DFT results

[r²SCAN] La2As4O9 in No. 2: computed smallest direct gap = 3.92 eV
[r²SCAN] CoSrAs2 in No. 129: cell volume per atom = 21.0 Å^3/atom
[r²SCAN+rVV10 shifted to the HSE06 gap] La2S3 in Pnma: a-axis refractive index at 589 nm = 2.87, refractive index for 589 nm light polarised parallel to the b-axis = 2.84, index of refraction for c-polarized light (589 nm) = 2.89 [measured: La2S3 (phase not stated): refractive index = 2.85 (at 589 nm, only one index listed); La2S3 (γ, Th3P4-defect structure, I-43d): refractive index = 2.8 (at 550 nm)]
[HSE] GdVO3 in P-1: computed VBM–CBM gap = 2.89 eV